Simulation summary

derived from HSE06, and from the study of doping limits (r2SCAN, against HSE06's band edges) run on Sm2MgS4 in Fd-3m finished: span between the two doping limits = 2.32 eV